DFT results

r2SCAN+U shifted to the HSE06 gap predicts that KGaUBr6 [P-31c] has a calculated onset above band gap of 0.03 eV, an onset of direct absorption at 10 per μm of 4.52 eV, a direct absorption at 589 nm of 0.00 per μm and an efficiency of an ideal solar cell 0.5 μm thick by direct absorption of 6.4 %.

r2SCAN predicts that Ba2Sr(BO3)2 [R-3m] has a field gradient Vzz (Ba) of 16.4 ×10²¹ V/m², a field gradient's asymmetry (Ba) of 0.00, a quadrupole coupling size (Ba) of 93.7 MHz, a highest NQR line (Ba) of 46.9 MHz, a field gradient Vzz (Sr) of -8.84 ×10²¹ V/m² and a field gradient's asymmetry (Sr) of 0.00.

r2SCAN+rVV10 predicts that Cs4Ru2OCl10 [Pbca] has a distance to the next valence band of 0.00 eV.

r2SCAN gives Sc4Ni2PdIn [R-3m] a calculated band gap of 0.00 eV.